According to rSCAN, CdPbSe₂ (101̄0) (#186) (11.0 Å thick layer) has a theoretical min. direct gap of 1.688 eV. According to HSE12s, GaI2 (C2) has a theoretical min. direct gap of 3.441 eV. According to HSE12s, ordered Hf₀.₅Zr₀.₅O₂ (#141) has a theoretical min. direct gap of 5.510 eV. According to DFT (r2SCAN), a two-dimensional crystal of ordered GaSe₀.₇₅S₀.₂₅ (#8) (thickness of 2 layers) has a theoretical min. direct gap of 2.141 eV. According to HSE06+D3, Hf2Zr2TiSe10 (Cm) has a theoretical min. direct gap of 0.899 eV. At the r2SCAN+SOC level, V2Ru3Ge2 (R3m) (remark: doubtful: the gap is so narrow that the bands may be crossed or inverted) shows a theoretical min. direct gap of 0.719 eV. At the HSE12s level, TiSiC₂ (#115) shows a theoretical min. direct gap of 1.032 eV. According to hybrid DFT (HSE06), HgLi₂SiSe₄ (100) (#121) (11.4 Å thick layer) has a theoretical min. direct gap of 2.131 eV.